Calculated properties

formula	space group	case	theory	remark	result
MgHg3O4	Pmmm	-	r2SCAN	-	ρ_calc 10.55 g cm⁻³; mean distance to the closest neighbouring atom 2.210 Å; unit-cell edge length a 3.360 Å; cell parameter along the b axis 4.408 Å; lattice parameter c 7.329 Å; mean bond length between the Hg site and its 6 nearest neighbours 2.465 Å
CdInNO	Pmc2₁, #26	-	r2SCAN	-	ρ_calc 6.658 g cm⁻³; mean distance to the closest neighbouring atom 2.140 Å; unit-cell edge length a 3.598 Å; cell parameter along the b axis 6.184 Å; lattice parameter c 5.767 Å; mean bond length between the Cd site and its 4 nearest neighbours 2.237 Å
ScSbS₃	R3c, #161	-	r2SCAN	-	ρ_calc 3.562 g cm⁻³; mean distance to the closest neighbouring atom 2.544 Å; unit-cell edge length a 6.855 Å; lattice parameter c 18.07 Å; mean bond length between the Sb site and its 6 nearest neighbours 2.816 Å
ordered Ba₀.₅Ca₀.₅	P3̄m1, #164	-	PBEsol	-	ρ_calc 3.046 g cm⁻³; mean distance to the closest neighbouring atom 3.989 Å; unit-cell edge length a 4.079 Å; lattice parameter c 13.42 Å; mean bond length between the Ca site and its 12 nearest neighbours 4.040 Å
PtCu₂Al₄	Cmmm, #65	-	r2SCAN	-	ρ_calc 7.012 g cm⁻³; mean distance to the closest neighbouring atom 2.519 Å; unit-cell edge length a 6.072 Å; cell parameter along the b axis 8.181 Å; lattice parameter c 4.100 Å; mean bond length between the Pt site and its 12 nearest neighbours 2.686 Å
LaPdCu₂	R3m, #160	-	r2SCAN	-	ρ_calc 7.994 g cm⁻³; mean distance to the closest neighbouring atom 2.627 Å; unit-cell edge length a 4.264 Å; lattice parameter c 14.74 Å; mean bond length between the Pd site and its 10 nearest neighbours 2.808 Å
KSrBi	F4̄3m, #216	-	r2SCAN	-	ρ_calc 4.144 g cm⁻³; mean distance to the closest neighbouring atom 3.522 Å; unit-cell edge length a 8.134 Å; mean bond length between the Bi site and its 8 nearest neighbours 3.522 Å
Be2Pb2PAs3	C2	-	HSE06	-	ρ_calc 6.355 g cm⁻³; mean distance to the closest neighbouring atom 2.327 Å; unit-cell edge length a 12.64 Å; cell parameter along the b axis 5.630 Å; lattice parameter c 5.629 Å; β (conventional cell) 116.2 degrees
HgSc₄As₄Se	R3m, #160	-	HSE06	-	ρ_calc 4.410 g cm⁻³; mean distance to the closest neighbouring atom 2.613 Å; unit-cell edge length a 4.342 Å; lattice parameter c 52.50 Å; mean bond length between the Sc site and its 4 nearest neighbours 2.637 Å
TaNbMn	Ima2, #46	-	r2SCAN	-	ρ_calc 11.46 g cm⁻³; mean distance to the closest neighbouring atom 2.558 Å; unit-cell edge length a 5.149 Å; cell parameter along the b axis 6.063 Å; lattice parameter c 6.102 Å; avg. distance from Nb to its 15 NNs 3.006 Å
Rb₃ScAl₂Sb₃H₃	R3, #146	-	HSE06	-	ρ_calc 3.504 g cm⁻³; mean distance to the closest neighbouring atom 2.244 Å; unit-cell edge length a 7.870 Å; lattice parameter c 19.18 Å; ⟨d_NN⟩ for Sc 1.884 Å; ⟨d_NN⟩ for Al 1.652 Å
GaAlNSb	P4̄m2, #115	-	r2SCAN	-	ρ_calc 5.229 g cm⁻³; mean distance to the closest neighbouring atom 2.162 Å; unit-cell edge length a 3.278 Å; lattice parameter c 13.74 Å; mean bond length between the Sb site and its 4 nearest neighbours 2.886 Å
Ba₂Bi₂O₂Te₂S	C2/m, #12	-	HSE06	-	ρ_calc 6.558 g cm⁻³; mean distance to the closest neighbouring atom 2.517 Å; unit-cell edge length a 14.70 Å; cell parameter along the b axis 4.304 Å; lattice parameter c 10.01 Å; β (conventional cell) 126.0 degrees
Mn₃Pt	Pm3̄m, #221	under biaxial strain of +3% in the (110) plane	PBEsol	doubtful	ρ_calc 12.02 g cm⁻³; mean distance to the closest neighbouring atom 2.568 Å; smallest first-neighbour distance of manganese 2.568 Å; longest center-to-vertex distance in the Mn coordination polyhedron 2.616 Å; lattice strain Δd/d_0 of the (110) planes 1.091 %
CaNi₂Sn₂O₇	I4/mmm, #139	-	HSE06	not the ground state	ρ_calc 5.976 g cm⁻³; mean distance to the closest neighbouring atom 2.095 Å; unit-cell edge length a 4.096 Å; lattice parameter c 16.79 Å; mean bond length between the Ca site and its 12 nearest neighbours 2.872 Å
Lu₄N₂Te₂Se	C2/m, #12	-	r2SCAN	-	ρ_calc 8.390 g cm⁻³; mean distance to the closest neighbouring atom 2.390 Å; unit-cell edge length a 13.62 Å; cell parameter along the b axis 3.947 Å; lattice parameter c 10.36 Å; β (conventional cell) 131.0 degrees
Mn₃Te₄	R3̄m, #166	-	rVV10	-	ρ_calc 6.155 g cm⁻³; mean distance to the closest neighbouring atom 2.785 Å; unit-cell edge length a 4.003 Å; lattice parameter c 39.39 Å; mean bond length between the Mn site and its 6 nearest neighbours 2.843 Å
ordered Zn₀.₅Cd₀.₅Ga₂O₄	F4̄3m, #216	-	r2SCAN	-	ρ_calc 6.315 g cm⁻³; mean distance to the closest neighbouring atom 2.005 Å; unit-cell edge length a 8.504 Å; avg. distance from Zn to its 4 NNs 2.019 Å; avg. distance from Cd to its 4 NNs 2.105 Å
Zr₆Ti₄ZnAg	I4/mmm, #139	-	r2SCAN	-	ρ_calc 6.306 g cm⁻³; mean distance to the closest neighbouring atom 3.016 Å; unit-cell edge length a 4.359 Å; lattice parameter c 25.27 Å; mean bond length between the Zn site and its 12 nearest neighbours 3.038 Å
NaAl₂BiO₆	R3, #146	-	r2SCAN	-	ρ_calc 6.089 g cm⁻³; mean distance to the closest neighbouring atom 1.935 Å; unit-cell edge length a 5.171 Å; lattice parameter c 13.49 Å; first-shell ⟨d⟩ at the Al site 1.935 Å
Li₆PN	P3̄m1, #164	(2+2) SL	HSE06	-	ρ_calc 1.554 g cm⁻³; mean distance to the closest neighbouring atom 2.189 Å; unit-cell edge length a 3.945 Å; lattice parameter c 13.73 Å; avg. distance from P to its 11 NNs 2.497 Å; avg. distance from N to its 11 NNs 2.369 Å
NiAlGe	F-43m	+0.8% uniaxial strain along [110]	r2SCAN	-	ρ_calc 5.998 g cm⁻³; mean distance to the closest neighbouring atom 2.420 Å; smallest first-neighbour distance of nickel 2.420 Å; longest center-to-vertex distance in the Ni coordination polyhedron 2.428 Å; mean transverse strain ε_trans -0.224 %
ordered Cd₀.₅Zn₀.₅O	P4̄m2, #115	-	r2SCAN	-	ρ_calc 6.284 g cm⁻³; mean distance to the closest neighbouring atom 2.035 Å; unit-cell edge length a 3.363 Å; lattice parameter c 4.902 Å; mean bond length between the Cd site and its 4 nearest neighbours 2.186 Å
LuLi₂GaS₄	I4̄, #82	-	HSE06	-	ρ_calc 3.588 g cm⁻³; mean distance to the closest neighbouring atom 2.368 Å; unit-cell edge length a 5.679 Å; lattice parameter c 11.10 Å; mean bond length between the Li site and its 4 nearest neighbours 2.467 Å